DFT results

[HSE06] Hf2TaPtS8 (hafnium tantalum platinum sulfide) (P3m1, no. 156): density of states within about 0.4 eV of the Fermi level = 0.169 states/eV per atom
[AM05] Cs2CrClBr5 (I4mm), spins alternating (110) planes: density of states within about 0.4 eV of the Fermi level = 0.979 states/eV per atom, largest spin moment on one atom = 2.238 μB